Calculated properties

Compound & Space group & System & Method & Result \\
\hline
trigonal Al3InSc2N6 & P31m & - & GGA-PBEsol & computed band gap 2.6 eV \\
tetragonal niobium phosphide (NbP) & I4_1md & W_Nb, site fraction 1/18 & PET-MAD-S 1.6+D3(BJ) (machine-learned potential) & energy of substitution 1.5 eV \\